r²SCAN+rVV10//rev-vdW-DF2 run on the reaction HCOOH* → HCOO* + H* on Ru(0001) precovered with 3.1 Me-amd per nm², 1.59 nm² cell, Me-amd: N,N'-dimethylacetamidinate (remark: the same calculation in rev-vdW-DF2 missed its lab check on clean surfaces' barriers; the top lies below the separated reactants or products) finished: activation energy (Ea) relative to the adsorbed reactant state = -0.10 eV, reverse activation barrier from the separately adsorbed products = 1.35 eV
optB88-vdW//rev-vdW-DF2 run on decomposition of surface-bound HCOOH to surface-bound CHOH and O on Ir(111) with 2.9 coadsorbed PF3 per nm², supercell area of 1.03 nm² (remark: the same calculation in rev-vdW-DF2 missed its lab check on clean surfaces' barriers) finished: activation energy (Ea) relative to the adsorbed reactant state = 1.00 eV, reverse activation barrier from the separately adsorbed products = 0.75 eV, ΔEa,app (covered − clean), with gas-phase reference states = 0.02 eV
rev-vdW-DF2 run on reaction Cu(acac)* → Cu(CH3C(O)CHC(CH2)O)* + H* on Al/Cu-terminated η2-CuAl(001) (axes b < c < a), acac: acetylacetonate (remark: this method missed its lab check) finished: activation energy (Ea) relative to the adsorbed reactant state = 1.03 eV
r²SCAN+rVV10//rev-vdW-DF2 run on dissociation of adsorbed CuI into Cu and I on the Al-terminated (001) surface of θ-CuAl2 at a precoverage of 15.7 Al adatoms per nm², supercell area of 1.46 nm² (remark: the same calculation in rev-vdW-DF2 missed its lab check on clean surfaces' barriers; the surface itself rearranges; it may split as it lands) finished: activation energy (Ea) relative to the adsorbed reactant state = 0.04 eV
rev-vdW-DF2 run on SiH2I2* dissociation into SiHI2* and H* on Si-terminated NiSi2(111) with 8.7 preadsorbed Cl atoms per nm², supercell area of 1.15 nm² (remark: this method missed its lab check on clean surfaces' barriers; the surface itself rearranges; the layer rearranges into a higher form than its reference, and a lower one may exist) finished: activation energy (Ea) relative to the adsorbed reactant state = 2.11 eV, transition-state energy relative to the gas-phase reactant = 1.74 eV, ΔEa,app (covered − clean), with gas-phase reference states = 1.61 eV
RPBE//rev-vdW-DF2 run on reaction AlH3(N(CH3)3)* → AlH2(N(CH3)3)* + H* on Al/Ni-terminated NiAl(110) precovered with 1.2 iPr-amd per nm², 1.64 nm² cell, iPr-amd: N,N'-diisopropylacetamidinate finished: activation energy (Ea) relative to the adsorbed reactant state = 0.36 eV, transition-state energy relative to the gas-phase reactant = 0.06 eV
optB88-vdW//rev-vdW-DF2 run on decomposition of SiH3CH3* to CH3* + SiH3* on C54-structured TiSi2(111) with Si termination and a precoverage of 3.7 N(CH3)2/nm², supercell area of 1.36 nm² (remark: the same calculation in rev-vdW-DF2 missed its lab check on clean surfaces' barriers; the layer rearranges into a higher form than its reference, and a lower one may exist) finished: activation energy (Ea) relative to the adsorbed reactant state = 2.03 eV, reverse activation barrier from the separately adsorbed products = 1.55 eV, transition-state energy relative to the gas-phase reactant = 1.63 eV
optB88-vdW//rev-vdW-DF2 run on SiCl2CH3(ads) → CH3(ads) + SiCl2(ads) on Mo/Si-terminated t-MoSi2(110) (remark: the same calculation in rev-vdW-DF2 missed its lab check) finished: activation energy (Ea) relative to the adsorbed reactant state = 1.42 eV
rev-vdW-DF2 run on Hf(NH3)Br* → Hf(HBr)(NH2)* on Hf/N-terminated HfN(100) (remark: this method missed its lab check; the path's real top is probably higher; only an estimate, as no saddle converged; a reactant or product has no intact minimum) finished: activation energy (Ea) relative to the adsorbed reactant state = 1.71 eV
rev-vdW-DF2 run on surface step H2* → 2 H* over mixed Al/Rh-terminated RhAl(110) carrying 3.0 N(CH3)2 per nm², supercell area of 1.01 nm² (remark: this method missed its lab check on clean surfaces' barriers; it may split as it lands) finished: activation energy (Ea) relative to the adsorbed reactant state = 0.01 eV
rev-vdW-DF2 run on Si2Cl6* → 2 SiCl3* on I-precovered, Si-terminated NbSi2(10-12) (5.2 I nm⁻²), supercell area of 1.53 nm² (remark: this method missed its lab check on clean surfaces' barriers; only an estimate, as no saddle converged) finished: activation energy (Ea) relative to the adsorbed reactant state = 1.71 eV, transition-state energy relative to the gas-phase reactant = 1.13 eV
rev-vdW-DF2 run on reaction MoH2(EtCp)2* → MoH2(EtCp)* + (EtCp)* on Mo(110) precovered with 9.1 H per nm², supercell area of 1.75 nm² (remark: this method missed its lab check on clean surfaces' barriers; an adsorbate's ring lies on the surface, and has nearly left its metal; only an estimate, as no saddle converged) finished: activation energy (Ea) relative to the adsorbed reactant state = 0.51 eV
r²SCAN+rVV10//rev-vdW-DF2 run on reaction Al(CH3)2Cl* → Al(CH3)Cl* + CH3* on Al-terminated γ-TiAl(110) precovered with 17.5 Al per nm², supercell area of 1.37 nm² (remark: the same calculation in rev-vdW-DF2 missed its lab check on clean surfaces' barriers; an adsorbed state may be short-lived; the barrier may be too high, as the path starts above the reactants' lowest state; the slab's lower magnetic state isn't used) finished: activation energy (Ea) relative to the adsorbed reactant state = 0.53 eV
RPBE//rev-vdW-DF2 run on the reaction H2O2* → 2 OH* on Rh(111) precovered with 1.3 hfac per nm², 1.57 nm² cell, hfac: hexafluoroacetylacetonate (remark: an adsorbed state may be short-lived; the saddle is mainly another motion than the bond's breaking) finished: activation energy (Ea) relative to the adsorbed reactant state = 0.12 eV
rev-vdW-DF2 run on the reaction Ni(Me-amd)2* → Ni(CH3NC(CH3)NCH2)(Me-amd)* + H* on Ni/Si-terminated NiSi(111) precovered with 2.6 Si per nm², 1.54 nm² cell, Me-amd: N,N'-dimethylacetamidinate (remark: this method missed its lab check on clean surfaces' barriers; the surface itself rearranges; the saddle has no imaginary mode on a rigid slab; DFT didn't follow the whole path) finished: activation energy (Ea) relative to the adsorbed reactant state = 2.37 eV
r²SCAN+rVV10//rev-vdW-DF2 run on reaction Mo((CH3)3CN)2(N(CH3)2)2(NH3)* → Mo((CH3)3CN)2(N(CH3)2)2(NH2)* + H* on Mo/N-terminated β-Mo2N(001) (remark: the same calculation in rev-vdW-DF2 missed its lab check; the program warned about an electronic state; a much lower path may exist) finished: activation energy (Ea) relative to the adsorbed reactant state = 2.62 eV
RPBE//rev-vdW-DF2 run on Ta(CH3O)4(NH2)*-to-Ta(CH3OH)(CH3O)3(NH)* step on an ε-TaN(10-11) slab terminated by N atoms (remark: a bond is so stretched that an adsorbate may be little more than its pieces) finished: activation energy (Ea) relative to the adsorbed reactant state = 0.95 eV
rev-vdW-DF2 run on reaction Ni(CO)* → Ni* + CO* on Ni-terminated δ-Ni2Si(100) (axes b < a < c) precovered with 15.3 Si per nm², supercell area of 1.05 nm² (remark: this method missed its lab check on clean surfaces' barriers; the barrier may be far too high, as the path may not begin at the reactant's lowest pose) finished: activation energy (Ea) relative to the adsorbed reactant state = 0.88 eV, ΔEa,app (covered − clean), with gas-phase reference states = 0.43 eV
r²SCAN+rVV10//rev-vdW-DF2 run on CH2CHCH2* dissociation to CH2CCH2* + H* at the (111) surface of platinum (remark: the same calculation in rev-vdW-DF2 missed its lab check) finished: activation energy (Ea) relative to the adsorbed reactant state = 0.68 eV
rev-vdW-DF2 run on reaction Co(acac)2* → Co(CH3C(O)CHC(CH2)O)(acac)* + H* on Si-terminated CoSi2(111) precovered with 6.1 Co per nm², 1.49 nm² cell, acac: acetylacetonate (remark: this method missed its lab check on clean surfaces' barriers) finished: activation energy (Ea) relative to the adsorbed reactant state = 0.56 eV, transition-state energy relative to the gas-phase reactant = -2.65 eV, ΔEa,app (covered − clean), with gas-phase reference states = -1.16 eV
optB88-vdW//rev-vdW-DF2 run on elementary step SiCl2I* → SiCl2* + I* at the Si/Ti-terminated (0001) surface of Ti5Si3 (remark: the same calculation in rev-vdW-DF2 missed its lab check; the program warned about an electronic state) finished: activation energy (Ea) relative to the adsorbed reactant state = 0.57 eV
optB88-vdW//rev-vdW-DF2 run on PF* dissociation to F* and P* on the Al-terminated Ni2Al3(10-11) surface (remark: the same calculation in rev-vdW-DF2 missed its lab check) finished: activation energy (Ea) relative to the adsorbed reactant state = 0.35 eV
RPBE//rev-vdW-DF2 run on dissociation of adsorbed cyclo[C(CH3)(SiH3)CHCHCHCH] into adsorbed MeCp and adsorbed SiH3 on Si-terminated ZrSi2(021), with axes c < a < b (remark: the reactant is unbound in this method, so this means little) finished: activation energy (Ea) relative to the adsorbed reactant state = 0.63 eV
RPBE//rev-vdW-DF2 run on reaction Ni(tmeda)Cl2* → Ni(CH3N(CH3)CH2CHN(CH3)CH3)Cl2* + H* on Ni(111), tmeda: tetramethylethylenediamine (remark: may be bound too weakly, as this method favours another spin; the barrier may be far too high, as the path may not begin at the reactant's lowest pose; it probably has a faster way to split; only an estimate, as no saddle converged) finished: activation energy (Ea) relative to the adsorbed reactant state = 2.15 eV, transition-state energy relative to the gas-phase reactant = 1.95 eV